{"formula": "O vacancy near the SiO2/Si0.75Ge0.25(110) interface, with Si0.75Ge0.25 strained to Si", "case": "distance to interface 2 = 3.4 Å, in a-SiO2, Si coordination number 2", "xc": "HISS", "remark": "one site in one model; shallow levels aren't counted", "charge state with the lowest formation energy at every Fermi level in the Si0.75Ge0.25 gap [e]": 0.00}